| Compound | Space group | Case | Functional | Remark | Result |
|---|---|---|---|---|---|
| PbGe3STe2Se | Cm | - | LDA | - | E_f -0.20 eV/atom |
| Hf₅NbN₆ | P6̄m2, no. 187 | - | HSE06 | - | mean density of states in a window of roughly ±0.4 eV centred on E_F 0.210 states/eV per atom |
| Ca2NH | R-3m | (11-20) surface, 10.6 Å film | r2SCAN+rVV10 | - | calculated band-gap energy 1.49 eV |
| In₂Ga₂Se₃Te | - | neutral Ga monovacancy (V(Ga)) (next to 1 In, 1 Se and 2 Te) in a sheet, 32-atom cell, from the pure elements | PET-MAD-S 1.6 (machine-learned potential) | - | defect formation energy 1.61 eV |
| Ga₇AlAs₂Sb₆ | Pm, no. 6 | neutral Sb monovacancy (V(Sb)) (site 5 of 6), 32-atom cell, from the pure elements | MS-B86bl | doubtful: it includes the strain energy of another functional's geometry | defect formation energy 2.47 eV |
| MoInO₄(010) | Cmmm, no. 65 | 13.6 Å film | r2SCAN | - | mean nearest-neighbour distance 1.982 angstrom; distance between the top and bottom atomic planes of the slab 12.68 angstrom; closest atom–atom distance 1.888 angstrom |
| Hf₃Ti₃In₂ | Pmm2, no. 25 | - | PBEsol | - | cell volume per atom 19.4 Å^3/atom |
| Ce5Fe2B6 | R-3m | - | r2SCAN+rVV10 | - | mean density of states in a window of roughly ±0.4 eV centred on E_F 0.956 states/eV per atom |
| Sc5Si2Bi | Fmmm | neutral Sc-on-Bi antisite, 32-atom cell, from the pure elements | HSE06 | doubtful: it includes the strain energy of another functional's geometry | defect formation energy 3.32 eV |
| Ni₂GeS₄ | Fd3̄m, no. 227 | - | HSE06 | - | cell volume per atom 16.5 Å^3/atom |
| SrIrBN(100) | P4/nmm, no. 129 | 9.4 Å film | rMS-RPBEl | - | E_vac − E_F 3.53 eV |
| ZrMoO₄(110) | I4₁/amd, no. 141 | 3.5 Å film | PBEsol | - | maximum site-projected spin moment 0.746 μB |
| Y₂SnC(112̄0) | P6₃/mmc, no. 194 | 7.2 Å film | r2SCAN | - | mean nearest-neighbour distance 2.476 angstrom; distance between the top and bottom atomic planes of the slab 5.300 angstrom; closest atom–atom distance 2.297 angstrom |
| Ta₃WCu₄Al₄ | Cm, no. 8 | Ta-site Ti (Ti(Ta)) (next to 7 Al, 5 Cu, 1 Ta and 3 W), 1 in 9 | r2SCAN+SOC | doubtful: it includes the strain energy of another functional's geometry | substitution energy 0.05 eV |
| MgMnSe₂O₈ | I4̄m2, no. 119 | neutral Mg-on-Se antisite defect (Mg(Se)) (site 2 of 2), 36-atom cell | MVS | - | net μ_spin per cell 11 μB; maximum site-projected spin moment 4.589 μB |
| KMnCl₃(101) | P4/mbm, no. 127 | 8.1 Å film | PBEsol+DMFT | not the ground state | calculated band-gap energy 5.38 eV |
| CuIrS₂(112̄0) | R3̄m, no. 166 | 10.7 Å film | OFR2 | doubtful: it includes the strain energy of another functional's geometry | surface energy σ 1.07 J m⁻² |
| Hf₂TiN₂(001) | C2/m, no. 12 | 22.5 Å film | PET-OMat-S (machine-learned potential) | - | surface energy σ 2.02 J m⁻² |
| ScTi₂Al₄ | I4/mmm, no. 139 | Ti-site Zr (Zr(Ti)), 1 in 8 | HSE06 | - | substitution energy 0.19 eV |
| CaScSb(100) | I4/mmm, no. 139 | 8.9 Å film | mBEEF | - | mean density of states in a window of roughly ±0.2 eV centred on E_F 1.206 states/eV per atom |
| Pb₂HfRuO₆(100) | I4/m, no. 87 | 8.5 Å film | HSEsol | - | electron affinity (EA) 4.14 eV |
| pyrochlore Gd₂Ti₂O₇ | - | Ti-site Sc (Sc(Ti)), 1 in 8 | PBEsol | - | substitution energy 1.45 eV |
| PbCd2ZnSe4 | Cm | (010) surface, 6.4 Å film | r2SCAN+SOC | doubtful: it includes the strain energy of another functional's geometry | surface energy σ 0.23 J m⁻² |
| scheelite-type LuVO₄ | I4₁/a, no. 88 | Lu-site Ca (Ca(Lu)), 1 in 4 | r2SCAN | - | substitution energy 4.03 eV |